With WC, we obtain for the (110) surface of MoPt2Ag (space group P4/mmm) (7.9 Å film) a DOS near EF (about ±0.2 eV) of 0.739 states/eV per atom.

Calculations on the (100) surface of CaRhSb2 (space group P4/nmm) (6.5 Å film) with vdW-DF3-opt1 (remark: doubtful) yield a DOS near EF (about ±0.2 eV) of 0.773 states/eV per atom.

With r²SCAN+SOC, we obtain for the (001) surface of Pd3CuZn (space group Cmcm) (8.1 Å film) a DOS near EF (about ±0.2 eV) of 0.394 states/eV per atom.

With HSEsol+SOC, we obtain for a slab model of the (100) surface of Au1 Ge1 Te4 (about 10 Å thick (on the ordered crystal's own axes)) a DOS near EF (about ±0.2 eV) of 0.571 states/eV per atom.

With HISS, we obtain for Mg2 Pd1 Sn2 (space group I4_1/amd) a DOS near EF (about ±0.2 eV) of 0.173 states/eV per atom.

With HSE06, we obtain for a slab model of the (110) surface of Ta8 Zn1 (about 14 Å thick, with Ti for the outermost Ta) a DOS near EF (about ±0.2 eV) of 0.554 states/eV per atom, a spin polarisation near the Fermi level of -0.34 % and a largest single-site spin moment (m_max) of 1.404 Bohr magnetons.

With vdW-DF-cx, we obtain for a beta-TiCu4(001) slab (12.8 Å film) a DOS near EF (about ±0.2 eV) of 0.587 states/eV per atom.

With PBEsol, we obtain for an Au2 Sb1 Sn1(11-20) slab (space group R3m) (10.3 Å film) (remark: doubtful) a DOS near EF (about ±0.2 eV) of 0.390 states/eV per atom.